With DFT-LDA, we obtain for a (010)-oriented surface of ordered Hf₀.₅Ti₀.₅Si₂ [Amm2, no. 38] (d_slab = 7.2 Å) a work function of 4.72 eV.

Calculations on a sheet of TiBr3 with RPBE yield a work function of 5.11 eV.

With r2SCAN meta-GGA, we obtain for a (010)-oriented surface of Zr₅HfN₆ [C2/m, no. 12] (d_slab = 4.8 Å) a work function of 3.03 eV.

Calculations on an isolated sheet of GeBiSbTe₄ [R3m, no. 160] (number of layers: 2) with rev-vdW-DF2 (remark: doubtful) yield a work function of 5.36 eV.

Calculations on the (110) surface of B2 HfRu [Pm-3m] (13.8 Å film) with DFT (PBE) yield a work function of 4.28 eV.

With r2SCAN meta-GGA, we obtain for a (100)-oriented surface of Ga₃Zr [I4/mmm, no. 139] (d_slab = 7.8 Å) a work function of 4.27 eV.

With DFT (PBEsol), we obtain for a (100)-oriented surface of Fe₂YSi₂ [I4/mmm, no. 139] (d_slab = 9.8 Å) (remark: doubtful) a work function of 4.43 eV.

With DFT (PBE), we obtain for a (100)-oriented surface of Al₉NbTa₂ [C2/m, no. 12] (d_slab = 20.4 Å) a work function of 4.10 eV.

Calculations on a (11-20)-oriented surface of WC-type VN (d_slab = 8.1 Å) with DFT (PBEsol) yield a work function of 4.16 eV. In experiments on VN (Fm-3m), the work function is 3.56 eV.

Calculations on a (0001)-oriented surface of omega-phase Ti (d_slab = 12.1 Å) with r2SCAN meta-GGA yield a work function of 3.34 eV. Experimentally, Ti (hcp, P63/mmc) has a work function of 4.45 eV ((0001) face).

With DFT (PBEsol), we obtain for the (110) surface of MnZn [Pm-3m] (10.4 Å film) a work function of 4.75 eV.

With DFT (PBE), we obtain for a (001)-oriented surface of Cu (d_slab = 10.9 Å) a work function of 4.54 eV. When it is measured, the work function is 4.59 eV (fcc, single crystal, (001) face).

With BLYP, we obtain for a (110) slab of PbAg (thickness ≈ 13 Å) a work function of 3.67 eV.

With DFT (PBEsol), we obtain for a (100)-oriented surface of C11b AlCr₂ [I4/mmm, no. 139] (d_slab = 7.3 Å) (remark: doubtful) a work function of 3.97 eV.

Calculations on a (0001)-oriented surface of hcp Ag (d_slab = 11.7 Å) with DFT (PBEsol) (remark: doubtful: the k-mesh, or the interpolation on it, may be too coarse) yield a work function of 4.56 eV. As measured, Ag (phase not stated) has a work function of 4.46 eV (average over surfaces).

Calculations on an isolated sheet of C with PBE+rVV10L yield a work function of 4.26 eV.

Calculations on a (001)-oriented surface of ordered W₀.₅Mo₀.₅ [P2₁/m, no. 11] (d_slab = 15.6 Å) with AM05 yield a work function of 3.70 eV.

Calculations on a (110)-oriented surface of ZrNbCN [P4/mmm, no. 123] (d_slab = 6.7 Å) with DFT (PBEsol) yield a work function of 2.96 eV.

With DFT (PBE), we obtain for a (100)-oriented surface of ordered Ta₀.₅Nb₀.₅N [Imm2, no. 44] (d_slab = 5.8 Å) a work function of 4.73 eV.

Calculations on a (0001) slab of Hg₃Li (ca. 7 Å thick, outermost mercury exchanged for zinc) with DFT-LDA yield a work function of 3.98 eV.

Calculations on a (11-20)-oriented surface of MgBC [P-6m2, no. 187] (d_slab = 5.7 Å) with PW91 yield a work function of 3.37 eV.

With r2SCAN meta-GGA, we obtain for a (100)-oriented surface of ordered Zr₀.₅Ti₀.₅GeSi [C2, no. 5] (d_slab = 8.7 Å) a work function of 4.04 eV.

With DFT (PBEsol), we obtain for a (111)-oriented surface of fluorite-type CoSi₂ (d_slab = 15.3 Å) a work function of 5.14 eV. As measured, CoSi2 (Fm-3m) has a work function of 4.62 eV (polycrystal).

With DFT (PBE), we obtain for a (100) slab of ordered W₀.₅Mo₀.₅Si₂ (t_film ≈ 8 Å, surface ∥ parent {001}_tet, Al replacing the outermost Si) a work function of 3.29 eV.